| formula | symmetry | case | theory | remark | result |
|---|---|---|---|---|---|
| CF3CO on I/Rh(111) at an I precoverage of 4.0 atoms/nm² | - | A = 1.01 nm² | rev-vdW-DF2 | - | net Bader charge on the adsorbate -0.45 e; work function change on adsorption 0.35 eV; highest harmonic wavenumber of the adsorbate 1412 cm-1 |
| pair of neutral K and Ir atoms in vacuum | - | lowest electronic state found, relative to the separated-atom limit | scalar-relativistic PBE0 | not checked against measurements; lacks spin-orbit coupling, which matters here | interaction energy (1.6 Å apart) 7.170 eV; interaction energy (1.8 Å apart) 2.158 eV; interaction energy (2 Å apart) 0.196 eV; interaction energy (2.2 Å apart) -0.834 eV |
| wurtzite GaN | P6_3mc | H(i)-Al(Ga) complex, charge -1, atom: N with 3 Ga at 1.91 to 1.97 Å and 1 Al at 1.92 Å, 1.9 Å from the defect | r²SCAN ΔSCF | such values missed their lab check | core-level N 1s binding-energy shift (relative to the perfect crystal) -0.86 eV; initial-state part of the N 1s shift (relative to the perfect crystal) -0.97 eV; final-state (screening) part of the N 1s shift (relative to the perfect crystal) 0.11 eV |
| the reaction Ru(acac)2(CO)2(g) + 2 SiH4(g) → Ru(s) + 2 SiH3OC(CH3)(CHC(CH3)(O))(g) + 1/4 Hacac(g) + 3/4 CO2(g) | - | Hacac: acetylacetone (enol), acac: acetylacetonate | optB88-vdW//rev-vdW-DF2 | this method missed its lab check, putting depositions too far uphill | electronic reaction energy -1.08 eV; reaction free energy with each gas at 1 bar (200 °C) -1.00 eV; reaction free energy with each gas at 1 bar (300 °C) -1.02 eV; reaction free energy with each gas at 1 bar (400 °C) -1.05 eV |
| CpH/Mo(111) | - | - | r²SCAN+rVV10//rev-vdW-DF2 | the same calculation in rev-vdW-DF2 missed its lab check | adsorption energy (negative if bound) -2.59 eV; formation energy (against CH4(g) and H2(g)) 4.18 eV |
| amorphous In-Zn mixed oxide with a molar In-to-Zn ratio of 1:1 | - | Zn atom (neighbours O at 1.96, 1.97, 2.03, 2.09 and 2.35 Å; nearest metal Zn at 2.95 Å; 2.41 Å from the defect) at interstitial H (charge +1; as a hydroxyl; nearest metals Zn at 2.2 Å, Zn at 2.4 Å, Zn at 2.5 Å, In at 2.6 Å and In at 2.7 Å) | r²SCAN | such values missed their lab check; a learned potential made the glass; includes a lasting rearrangement of the glass | quadrupole coupling C_Q of ⁶⁷Zn 24.8 MHz; field-gradient asymmetry η 0.36 |
| acidic hydrolysis of Si(OH)F2-OH at the Si-O bond by H3O⁺ in aqueous solution | - | 3 additional explicit H₂O, etchant at 1 mol L⁻¹, associative reaction path | ωB97M-V/SMD//B3LYP-D4 | this method missed its lab check; in ωB97M-V/SMD it lies below a neighboring minimum, so is no barrier from that side; probably too high, as the hydronium must stay beside the bond | Gibbs energy of the second transition state relative to the separated reactants (H transfer, 25 °C) 53.5 kJ/mol; Gibbs energy of the third transition state relative to the separated reactants (H transfer, 25 °C) 53.9 kJ/mol |
| pristine TiN(100) | - | ordered monolayer of the sulfonic acid C12H26O3S (R-SO3H → RSO3* + ½ H2, R = dodecyl), packing density 3.2 molecules/nm², 2 per supercell | BEEF-vdW on rev-vdW-DF2 geometries | not checked against measurements | reaction energy per molecule (from the uncoated surface and the gas, negative if favourable) -3.28 eV; work function of the uncoated surface 3.14 eV |
| bixbyite In2O3 | Ia-3 | Ag migration by the interstitial mechanism, path: the lowest for long-range travel, charge +1 | HSE06 | not checked against measurements | lowest principal value of the saddle's elastic dipole less the ground state's orientation average (positive if it expands the crystal) 0.1 eV; middle principal value of the saddle's elastic dipole less the ground state's orientation average (positive if it expands the crystal) 6.0 eV; highest principal value of the saddle's elastic dipole less the ground state's orientation average (positive if it expands the crystal) 6.8 eV |
| gas-phase dissociation Si(NMe2)(OEt) → Si(NMe2) + OEt | - | - | PBE0-D3(BJ)//ωB97X-D3(BJ) | not checked against measurements; a structure keeps a stray imaginary mode | bond dissociation energy at 0 K 4.31 eV |
| α-cristobalite SiO2(101) with 4.9 F per nm² | - | etch step (*O)3SiF + HCl(g) → (*O)2SiClF + *OH (HCl breaking the Si-O back bond), 1.63 nm² cell | r²SCAN+rVV10 | so low a frequency is only rough | lower bound on the transition state's imaginary frequency 174 cm-1 |
| Al3Ti | I4/mmm | Cu on Al's site, the 2b Al site, D022 structure | RPBE | not checked against measurements | formation energy relative to that of Cu's most stable site (extreme Al-rich limit, where a native defect costs no energy) 1.30 eV; formation energy relative to that of Cu's most stable site (extreme Ti-rich limit, where a native defect costs no energy) 0.33 eV; formation energy relative to that of Cu's most stable site (chemical potentials midway between their two extremes) 0.33 eV |
| dissociation of an isolated ScCl3(AsH3) molecule into ScCl2(AsH3) and Cl⁻ upon capture of a free electron | - | - | r²SCAN-D4//ωB97X-D3(BJ) | not checked against measurements | thermochemical threshold energy at 0 K 1.75 eV |
| polar orthorhombic Hf0.5Zr0.5O2 (space group Pca2_1) with 6.25% of the cations replaced by Ge and 6.25% by Ti | - | zero stress, single Hf14Zr14Ge2Ti2O64 SQS, single domain, axis 1 ∥ long axis, axis 3 ∥ P (fluorite reference) | HSE06 | not checked against measurements; the polar phase is strongly distorted; uncertain, as one strain is very soft | piezoelectric constant d31 -32.7 pm/V; piezoelectric constant d32 8.1 pm/V; piezoelectric constant d15 -28.6 pm/V; piezoelectric constant d24 9.4 pm/V |
| the reaction Ta((CH3)3CN)(N(CH3)2)3* → Ta((CH3)3CN)(CH3NCH2)(N(CH3)2)2* + H* on Si-terminated TaSi2(10-12) | - | - | harmonic transition-state theory on RPBE//rev-vdW-DF2 | - | log10 of the backward rate constant in s⁻¹ (300 °C, per site at unit coverages) -1.6; log10 of the reaction probability per collision from the gas (300 °C) -25.6 |
| 4H-SiC | - | O(i)-B(C) complex, 4H polytype, charge 0, spin 1/2, on the hexagonal site of C, about Cs symmetry, nucleus: C with 4 Si at 1.88 to 1.91 Å, 2.92 Å from the atom with the most spin | HSE06 | this charge is never the stable one | principal ¹³C hyperfine value (smallest in size) 79.4 MHz; principal ¹³C hyperfine value (middle in size) 79.8 MHz; principal ¹³C hyperfine value (largest in size) 109 MHz; core-polarization part of the isotropic ¹³C hyperfine coupling -9.25 MHz |
| WS2 (2H polytype, P63/mmc) containing 7.7×10²⁰ P atoms per cm³ on 2.08% of its S lattice sites | - | bulk layered structure, periodically repeated neutral impurities, r2SCAN+rVV10 lattice of the pure host, spin-orbit coupling not included | HSE06 on r²SCAN+rVV10 geometries | not checked against measurements | Fermi level below the valence band edge (undoped host with as many holes in rigid bands) 0.454 eV; density of states at the Fermi level (undoped host with as many holes in rigid bands) 2.9e+21 per eV per cm³ |
| gaseous MoCp(OMe) | - | name: (cyclopentadienyl)(methoxo)molybdenum | B2GP-PLYP-D3(BJ)//ωB97X-D3(BJ) | not checked against measurements; spin-contaminated; an electronic state is unsure | vertical electron affinity 0.02 eV; adiabatic electron affinity 0.08 eV; anion vertical detachment energy 0.07 eV |
| (111)-oriented SrTiO3/LaAlO3 perovskite superlattice | - | 1/1 cation-layer stacking, stress-free I-4 structure, a_pc ≤ b_pc ≤ c_pc, monodomain, fixed strain, T = 0 K | r²SCAN+rVV10 with PBEsol's Born charges and ε∞ | this method missed its lab check; its symmetry isn't settled; omits the quantum motion that keeps real SrTiO3 non-polar | permittivity between fields of ±1 MV/cm (normal to the layers) 44.9; polarization induced by 1 MV/cm (normal to the layers, in the stiffer sense) 3.80 μC/cm²; energy density stored at 1 MV/cm (normal to the layers, in the stiffer sense) 1.73 J/cm³; polarization induced by 1 MV/cm (normal to the layers, in the softer sense) 3.98 μC/cm²; energy density stored at 1 MV/cm (normal to the layers, in the softer sense) 1.78 J/cm³ |
| amorphous HfO2 with 6.7 OH per 100 Å² of surface | - | tetrakis(ethylmethylamido)hafnium adsorbed on a full inhibitor layer of butylphosphonic acid (bound by BuPO3H2 + OH* → PC4H10O3* + H2O; 3.3 per nm²), less one molecule per cell,, 1.19 nm² surface unit cell, gas-phase pressure of 10 Pa | transition-state theory on r²SCAN+rVV10 | not checked against measurements; one patch of a glass that a learned potential made; with estimated vibrations | log10 of the equilibrium fractional coverage by the intact molecule, ignoring reactions (250 °C) -3.6 |
| gaseous CH3CH(CH3)NH2 | - | - | PBE0-D3(BJ) | - | dipole moment 1.26 D; HOMO energy -6.86 eV; calculated HOMO-LUMO gap 6.64 eV; zero-point energy 317.6 kJ/mol; standard entropy at 298 K 299 J/(mol K) |
| Y-substituted m-phase Hf0.5Zr0.5O2 (P21/c) with an Y cation fraction of 6.25% and a compensating O-vacancy fraction of 1.56% | - | in-plane lattice fixed to the polar phase's (111) plane at +2% biaxial strain, most stable orientation of this phase, one Hf15Zr15Y2O63 special quasirandom structure | r²SCAN+rVV10 | - | effective coordination number of O 3.4; mean bond length of O 2.131 Å |
| F on O's site in amorphous In-Ga-Zn oxide (In:Ga:Zn = 3:2:1) | - | at an O site originally bonded to Ga at 1.87 Å, Zn at 2.04 Å, Zn at 2.09 Å, In at 2.10 Å, Fermi level at the conduction band minimum, against ½F2 and ½O2 | r²SCAN | a learned potential made the glass; not checked against measurements; one site in one model | formation energy (charge +1) -0.76 eV |
| Si | Fd-3m | C_Si at a Lomer edge dislocation, Burgers vector 1/2⟨110⟩, line along ⟨110⟩, glide plane (001), core structure: 5/7 ring, one defect per 15.4 Å of line | r²SCAN | this method missed its lab check; the crystal between the cell's cores is strongly sheared | binding energy to the dislocation (positive if they attract, charge 0) 1.87 eV |